Calculated properties

Within r2SCAN+rVV10, the polar o-phase of HfO$_{2}$ (Pca2₁) ((001) film at -2% biaxial strain, lowest unconstrained path found for polarization reversal in 32 formula units) is found to have a V/N$_{cation}$ at the transition state of 32.23 Å³ and a calculated E$_{gap}$ (at the transition state) of 5.00 eV.

Within optB88-vdW//r2SCAN+rVV10, the reaction Si-H* + GeCl4 → Si-Cl* + GeHCl3 on Si(100)-(2×1):H with one H per dimer atom (1.18 nm² cell) (remark: r2SCAN+rVV10 missed its lab check on barriers) is found to have an energy barrier with respect to the adsorbed state of 1.23 eV and a transition-state energy relative to the separated reactants of 0.77 eV.